{"compound": "pristine monoclinic HfO2(001)", "system": "surface Hf atom (bonded to 6 O; 0.8 Å below the adsorbate-free surface's top heavy atom) beside intact adsorbed Si2H6, surface coverage 0.95 nm⁻²", "method": "r2SCAN ΔSCF on r2SCAN+rVV10 geometries", "remark": "its lab check passed, but had no case like this; the surface is metastable, as it has a lower form; at best metastable, as a reacted form is lower; a bond of the surface opens; less sure for a transition metal in a compound", "core-level Hf 4f7/2 binding-energy shift (relative to the substrate's own line) [eV]": 0.09, "initial-state part of the Hf 4f7/2 shift (relative to the substrate's own line) [eV]": -0.04, "final-state (screening) part of the Hf 4f7/2 shift (relative to the substrate's own line) [eV]": 0.13}